clean TiN (100) facet, reaction [C6H6N]* + SiH3(NSi2H6) → NSi2H6* + [C6H6N]SiH3 at a full inhibitor layer of aniline (bound by aniline → C6H6N* + ½ H2; 4.5 per nm²), 1.78 nm² cell; r²SCAN+rVV10 (remark: other bonds change too); min of the two reacting Si-N distances at the TS: 1.96 Å; transition-state Si-N distance of the reacting pairs, longer of the two: 2.26 Å; r‡(N–Ti) for the reacting atoms: 2.38 Å
methylated amorphous SiO2 with 2.8 Si-CH3/nm² and 1.4 OH/nm² (model of SiOCH), reaction O-[C3H9Si]* + Co(iPr-amd)2 → O-Co(iPr-amd)* + [C3H9Si]iPr-amd (Co(iPr-amd)2 = bis(N,N'-diisopropylacetamidinato)cobalt) at a full inhibitor layer of (dimethylamino)trimethylsilane (bound by SiMe3(NMe2) + H* → SiC3H9* + C2H7N; 0.7 per nm²), 1.45 nm² cell; r²SCAN+rVV10 (remark: one patch of a glass that a learned potential made; the slab may have a lower form); r‡(Si–N) for the reacting atoms: 1.99 Å; r‡(Co–O) for the reacting atoms: 2.26 Å; r‡(Si–O) for the reacting atoms: 2.01 Å; min of the two reacting Co-N distances at the TS: 2.09 Å; transition-state Co-N distance of the reacting pairs, longer of the two: 2.17 Å